Formula & Symmetry & System & Theory & Remark & Calculated E$_g$ (direct) [eV] & experiment \\
\hline
ordered In$_{0.5}$Al$_{0.5}$P & Pmc2$_1$ & - & HSE06@PBE & - & 2.442 & In0.5Al0.5P (alloy, F-43m): smallest direct gap 2.61 eV (film, 6e+17 carriers per cm³, p-type cladding layer in laser structure, photoreflectance) \\
NaSeTeY & R3m & - & DFT (PBEsol) & - & 2.146 & - \\
BiO$_2$SSc & I4mm & - & PW91 & - & 2.217 & - \\
ordered MgS$_{0.5}$Se$_{0.5}$ & P-4m2 & +1.6% uniaxial strain along [001] & DFT-LDA & - & 2.741 & - \\
ordered Sn$_{0.2}$Ge$_{0.8}$Te & Cm & - & B3LYP & doubtful & 1.056 & - \\
ordered Ge$_{0.5}$Si$_{0.5}$O$_2$ & C2 & +1.5% biaxial strain in the (001) plane, other dimensions held & HSE06@PBE & - & 5.740 & - \\
rock-salt RbBr & Fm-3m & - & GW (G₀W₀@PBE) & - & 6.750 & band gap 7.4 eV (rocksalt) \\
strontium zirconate & Pnma & +1.5% biaxial strain in the (001) plane & DFT (PBE) & - & 3.697 & - \\